Calculated properties

Compound; System; Functional; Remark; Result
MoO2(acac)2 adsorbed on Mo(110) precovered with 1.1 acac per nm²; 1.75 nm² cell, acac: acetylacetonate; optB88-vdW//rev-vdW-DF2; "the same calculation in rev-vdW-DF2 missed its lab check on clean surfaces; the program warned about an electronic state; the search may have missed a lower arrangement of the layer"; adsorption energy (negative if bound) -6.22 eV
Al(CH3)3 adsorbed on Ru(10-15) with an Al precoverage of 5.9 nm⁻²; 1.35 nm² cell; RPBE//rev-vdW-DF2; "the same calculation in rev-vdW-DF2 missed its lab check on clean surfaces; an adsorbed state may be short-lived; it may split as it lands"; adsorption energy (negative if bound) -0.57 eV
SiF4 at the mono-H-terminated Si(110) surface, one H per topmost Si; coverage 0.80 per nm², intact; rev-vdW-DF2//r2SCAN+rVV10; not checked against measurements; adsorption energy (negative if bound) -0.15 eV
SiH2(NEt2)2 adsorbed on amorphous Al2O3 with 7.2 F per nm²; coverage 0.45 per nm², intact; ωB97M-V//r2SCAN+rVV10; "not checked against measurements; one small patch, and a learned potential made the glass; the surface is metastable, as it has a lower form"; adsorption energy (negative if bound) -2.00 eV
adsorbed Si2H6 on clean GaAs(110); coverage 0.74 per nm², intact; HSE06-D3//r2SCAN+rVV10; the same calculation in r2SCAN+rVV10 missed its lab check; adsorption energy (negative if bound) -0.84 eV
SiH2I2 on CoSi2(111), Si termination, precovered with 3.4 (EtCp) per nm²; 1.49 nm² cell; r2SCAN+rVV10//rev-vdW-DF2; "the same calculation in rev-vdW-DF2 missed its lab check on clean surfaces; the layer has a lower arrangement that the search missed"; adsorption energy (negative if bound) -0.51 eV
BH3 adsorbed on Ir(111) precovered with 7.8 Cl per nm²; 1.03 nm² cell; rev-vdW-DF2; "this method missed its lab check on clean surfaces; the layer rearranges into a higher form than its reference, and a lower one may exist; the search may have missed a lower arrangement of the layer"; "adsorption energy (negative if bound) -1.84 eV; change in adsorption energy from the clean surface (positive if weaker) 0.95 eV"
SiHCl3 adsorbed on Si-terminated MnP-type RhSi(011) (axes b < a < c) precovered with 3.8 PF3 per nm²; 1.58 nm² cell; optB88-vdW//rev-vdW-DF2; the same calculation in rev-vdW-DF2 missed its lab check on clean surfaces; adsorption energy (negative if bound) -0.57 eV